Computed values

[PBEsol] monoclinic Pd3RhNi in Cm: atomic volume = 13.6 A^3/atom
[HSE06] tetragonal Sr2Pd2Ag in P4/mbm (remark: doubtful: it includes the strain energy of another functional's geometry): formation energy from the elements = -0.54 eV/atom
[r²SCAN] TiMoMn4 in F-43m: cell parameter a = 6.647 angstrom
[HISS] orthorhombic silicon monoselenide (SiSe) in Cmc2_1, atomically thin sheet, 2-layer slab: electron affinity χ = 4.02 eV